| Compound | Space group | Case | Functional | Remark | Result |
|---|---|---|---|---|---|
| bare tetragonal SrTiO3(001), SrO-ended | - | ordered monolayer of the phosphonic acid C8H19O3P (R-PO(OH)2 → RPO3H* + H*, R = octyl, H* on a surface anion), 4.95 molecules per nm², 3 per cell | rev-vdW-DF2 | this kind of calculation missed its lab check | monolayer thickness (from the uncoated surface's top atom to the molecules', not counting H) 12.5 Å |
| 4H-SiC | P6₃mc, #186 | F(C)-P(C), 4H polytype, charge +1, spin 1/2, on the quasi-cubic site of C and the quasi-cubic site of C, about C1 symmetry, nucleus: P with 4 Si at 2.16 to 2.24 Å, part of the defect, 3.54 Å from the atom with the most spin | HSE06 | the isotropic part lacks core polarization | isotropic ³¹P hyperfine coupling a 53.8 MHz; axial ³¹P hyperfine coupling b (A∥ = a + 2b) 6.31 MHz |
| rutile SnO2 | P42/mnm | Mn on Sn's site, charge +1, spin 2, about C2v symmetry, nucleus: Sn with 6 O at 2.02 to 2.25 Å, 3.94 Å from the atom with the most spin, mean of 2 alike | HSE06 | the isotropic part lacks core polarization | principal ¹¹⁹Sn hyperfine value (smallest in size) 19.0 MHz; principal ¹¹⁹Sn hyperfine value (middle in size) 20.4 MHz; principal ¹¹⁹Sn hyperfine value (largest in size) 22.6 MHz |
| Ge(100)-(2×1), with one H on each dimer atom | - | ordered monolayer of the alkene C14H12 (Ge-H* + R-CH=CH2 → Ge-CH2CH2R*, R = biphenyl-4-yl), 3.13 molecules per nm², 2 per cell | optB88-vdW on rev-vdW-DF2 geometries | this kind of calculation missed its lab check; such changes were mostly too negative | change in work function on coating (the step in the vacuum level, with no band bending) -0.56 eV |
| surface-hydroxylated m-HfO₂(-111) (2.3 OH_t and 2.3 OH_br per nm²) | - | F atom (bonded to Si) of intact adsorbed SiF2, coverage 0.76 per nm² | PBEsol ΔSCF on r2SCAN+rVV10 geometries | not checked against measurements | core-level F 1s binding-energy shift (relative to F bonded to Si in gaseous SiF2) -2.15 eV |
| gas-phase reaction CH2CCHNH2 → CHCCHNH + H2 | - | - | CCSD(T)//PBE0-D3(BJ) | not checked against measurements | reaction enthalpy at 298 K 112.7 kJ/mol |
| amorphous InGaZnO_x (In/Ga/Zn molar ratio 3/1/1) | - | In atom (bonded to 6 O; 3.97 Å from the defect) at an O vacancy (charge 0; the missing O was bonded to 4 In; nearest metals In at 1.9 Å, In at 2.3 Å, In at 2.6 Å, In at 2.6 Å and In at 2.8 Å) | HSE06 on r2SCAN geometries | such values missed their lab check, which had only other elements; a learned potential made the glass; it may ionize in a larger cell | quadrupole coupling C_Q of ¹¹⁵In -187 MHz |
| non-polar orthorhombic HfO₂ (space group Pbcn) co-doped with 6.25 cat.% Mg and 6.25 cat.% W | - | stress-free, one quasi-random Hf28Mg2W2O64 cell | r2SCAN+rVV10 | - | effective coordination number of O 2.8; mean bond length of O 2.058 Å |
| reaction Co(tmeda)Cl2* → Co(tmeda)Cl* + Cl* on Co/Si-terminated CoSi(100) precovered with 14.1 Si per nm² | - | 1.56 nm² cell, tmeda: tetramethylethylenediamine | rev-vdW-DF2 | the surface itself rearranges | Co-Cl distance in the transition state (breaking bond) 2.39 Å; magnitude of the transition state's imaginary frequency (rigid slab) 116 cm-1; net Bader charge on the adsorbate in the transition state -0.68 e; zero-point correction to the forward barrier -0.02 eV |
| amorphous In-Ga-Zn oxide (In:Ga:Zn = 4:1:1) | - | O atom (bonded to 2 In and 1 Zn; 3.28 Å from the defect) at an O vacancy holding one H (charge +1; as H on metal; the missing O was bonded to 3 In; nearest metals In at 2.1 Å, In at 2.3 Å, In at 2.5 Å, In at 3.1 Å and In at 3.2 Å) | LAK on r2SCAN geometries | such values missed their lab check; a learned potential made the glass | quadrupole coupling C_Q of ¹⁷O 3.99 MHz |
| SiHOC(CH₃)(CHC(CH₃)(O))(ads) → SiOC(CH₃)(CHC(CH₃)(O))(ads) + H(ads) on CoSi₂(110) (Co/Si-terminated) | - | - | rev-vdW-DF2 | not checked against measurements | reaction energy (each species adsorbed separately) 0.36 eV |
| gaseous SbH2(vinyl) | - | name: dihydrido(vinyl)antimony | binary-encounter-Bethe (BEB) theory on G0W0 levels//ωB97X-D3(BJ) | not checked against measurements | total electron-impact ionization cross section at 70 eV 10.9 Å²; total electron-impact ionization cross section at 100 eV 10.2 Å²; total electron-impact ionization cross section at 200 eV 7.62 Å²; total electron-impact ionization cross section at 500 eV 4.28 Å²; total electron-impact ionization cross section at 1000 eV 2.54 Å² |
| GaSb (F-43m) with Y on 3.12% of the Ga sites (5.5×10²⁰ cm⁻³) | - | periodic array of neutral dopants, at the undoped r2SCAN+rVV10 lattice, site symmetry 3m, no spin-orbit coupling | TASK on r2SCAN geometries | the same calculation in HSE06 missed its lab check; another form is close in energy, and other methods may prefer it; other states lie between the host-like edges | calculated change in the band gap on doping (between the host-like band edges) 0.013 eV |
| monoclinic ZrO₂ | - | N(O)-N(O), charge +1, spin 1/2, on the O site with 3 Zr at a mean 2.09 Å and the O site with 3 Zr at a mean 2.09 Å, about C1 symmetry, nucleus: Zr with 6 O at 2.06 to 2.29 Å and 1 N at 2.21 Å, 2.21 Å from the atom with the most spin | r2SCAN on HSE06 geometries | - | quadrupole coupling eQVzz/h of ⁹¹Zr 20.6 MHz; net spin on the atom (in its Voronoi cell) 0.008 electrons |
| Zr diffusion along the coincidence interface of Mo(001) with TiN(001) | - | matched at 8:9 surface cells, rotated by 45°, TiN strained by -0.7% and -0.7% | PBEsol | the same calculation in r2SCAN missed its lab check; an idealized interface | migration barrier of the pair of substitutional Zr and a vacancy on Mo sites (along [010]) 2.26 eV; migration barrier of the pair of substitutional Zr and a vacancy on Mo sites (along [-100]) 2.26 eV |
| the gas-phase protolysis ScCl3 + CH3OH → Sc(CH3O)Cl2 + HCl | - | - | collision-limit rate theory on ωB97M-V//ωB97X-D3(BJ) | this method missed its lab check on rates; no saddle was found, and the real rate may be far lower; the pair may be trapped as a complex | log10 of an upper bound on the reaction probability per collision (100 °C, high-pressure limit) -1.5; log10 of an upper bound on the reaction probability per collision (200 °C, high-pressure limit) -1.3; log10 of an upper bound on the reaction probability per collision (300 °C, high-pressure limit) -1.1; log10 of an upper bound on the reaction probability per collision (400 °C, high-pressure limit) -1.0 |
| O-vacancy–H complex near the interface of non-crystalline Al₂O₃ on SnO(001) | - | 2.7 Å into the SnO from interface 1 | TASK | one site in one model; one charge is only metastable; the passivant doesn't stay bonded at the defect; includes a wider rearrangement of the stack; an unsure charge correction; the same calculation in HSE06 missed its lab check | transition level above valence band of SnO (+2/+1) 0.66 eV; transition level above valence band of SnO (+1/0) 2.43 eV |
| Ti substituting for Al at the coincidence interface of RuAl(110) with N-terminated TiN(111) | - | one solute atom per 1.64 nm², matched at 13:21 surface cells, rotated by 11.3°, TiN strained by 1.7% and -1.2% | PBEsol | the same calculation in r2SCAN missed its lab check; an idealized interface, with no sites tried inside the TiN | Rice-Wang change in the work of separation per solute atom (negative if embrittling) (solute on the TiN fracture surface) 0.10 eV |
| cubic BN (F-43m) containing 5.3×10²¹ cm⁻³ substitutional Ge on N sites (6.25% site fraction) | - | periodic array of neutral dopants, at the undoped r2SCAN lattice, site symmetry -43m, no spin-orbit coupling | LAK on r2SCAN geometries | not checked against measurements; another form is close in energy, and other methods may prefer it; its carriers are neither clearly free nor bound; the valence band edge is ill-defined | calculated mean energy of the minority-spin Ge p level in the gap (above the valence band edge) 1.96 eV; calculated bottom of the minority-spin Ge p level in the gap (above the valence band edge) 1.58 eV; calculated top of the minority-spin Ge p level in the gap (above the valence band edge) 2.43 eV; filling of the minority-spin Ge p level in the gap 69 %; share on Ge of the minority-spin Ge p level in the gap 35 % |
| alpha-GaN | - | Mn(Ga)-Beᵢ, charge +2, spin 2, about Cs symmetry, nucleus: Mn with 4 N at 1.93 to 2.21 Å, part of the defect and with the most spin | r2SCAN on HSE06 geometries | not checked against measurements | quadrupole coupling eQVzz/h of ⁵⁵Mn 71.6 MHz |
| gas-phase insertion reaction of SiCl₂ with Ti(CH₃)Cl₃ giving Ti(SiCl₃)(CH₃)Cl₂ | - | - | r2SCAN-D4 on a saddle from the learned potential OrbMol-v2 | not checked against measurements; DFT didn't confirm this saddle | transition-state electronic energy relative to the separated reactants (singlet path) -26.8 kJ/mol |
| Rh | Fm-3m, #225 | Os diffusion by exchange with a vacancy, on Rh's site, paired with a vacancy of Rh | RPBE on r2SCAN geometries | the same calculation in r2SCAN missed its lab check on differences between solutes | activation energy of diffusion with equilibrium vacancies 4.15 eV; activation energy of diffusion at a fixed vacancy concentration 2.39 eV |
| clean Si₀.₅Ge₀.₅(001)-(2×1) surface, pseudomorphically strained to Si (−2.0% strain) | - | reaction Si2H6(g) → Si2H5* + H* (dissociative adsorption; Si2H5 goes to the Ge atom and H to the Si atom) at the two atoms of one dimer (bare Si and bare Ge), 2.36 nm² cell | transition-state theory on HSE06-D3(BJ)//r2SCAN+rVV10 | r2SCAN+rVV10 missed its lab check on barriers; one random arrangement of the alloy | log10 of the rate of crossing the barrier in s⁻¹ (from the gas at 1 Torr, per free site, 600 °C) 4.3; log10 of the rate of crossing the barrier in s⁻¹ (from the gas at 1 Torr, per free site, 800 °C) 3.9; log10 of the rate of crossing the barrier in s⁻¹ (from the gas at 1 Torr, per free site, 1000 °C) 3.7; log10 of the rate constant of crossing the barrier in s⁻¹ (from the adsorbed state, 400 °C) 9.2; log10 of the rate constant of crossing the barrier in s⁻¹ (from the adsorbed state, 600 °C) 9.7; log10 of the rate constant of crossing the barrier in s⁻¹ (from the adsorbed state, 800 °C) 10.0 |
| Mg | P63/mmc | cleavage on the (01-12) plane, cut between atomic planes 0.63 Å apart | RPBE on rescaled r2SCAN geometries | not checked against measurements | relaxed work of separation (both faces together, in the 1×1 cell) 1.293 J/m²; rigid work of separation (both faces together, unrelaxed) 1.309 J/m²; peak traction (in rigid separation, estimated at r2SCAN's peak opening) 6.83 GPa |